| Compound | Case | Method | Remark | Vertical +2 → +1 trap level referenced to the VBM of 4H-SiC [eV] | Relaxation energy after the vertical transition from charge +2 to +1 [eV] | Mass-weighted atomic displacement on charge capture or emission, ΔQ (+2/+1) [amu^½ Å] |
|---|---|---|---|---|---|---|
| C_Si near the 4H-SiC(1-100)/SiO2 interface | 2.0 Å into the 4H-SiC from interface 1, at a site bonded to 4 C | HSE | one site in one model; one charge is only metastable; includes a wider rearrangement of the stack; this method missed its lab check; includes rebonding | 1.19 | 2.11 | 8.0 |